DFT results

Compound; Case; Functional; Remark; Result
low-density amorphous InGaZnO4 (5.24 g/cm³); "Zn atom (bonded to 4 O; 3.66 Å from the defect) at interstitial H (charge -1; as a hydroxyl; nearest metals Zn at 2.4 Å, In at 2.6 Å, In at 3.0 Å, Ga at 3.2 Å and Ga at 3.2 Å)"; HSE06 on r2SCAN geometries; "such values missed their lab check; a learned potential made the glass; metals trap two of the electrons, and in HSE06 such forms are almost never as stable as charge +1; includes a lasting rearrangement of the glass"; ⁶⁷Zn quadrupole coupling C_Q (eQV_zz/h) 12.5 MHz
amorphous In-Zn-O with In:Zn = 1:3; Zn atom (bonded to 4 O at 1.93 to 2.05 Å), melt-quench model no. 4, without defects; r2SCAN; "such values missed their lab check; a learned potential made the glass"; "⁶⁷Zn quadrupole coupling C_Q (eQV_zz/h) -17.9 MHz; asymmetry parameter η of the electric field gradient tensor 0.83"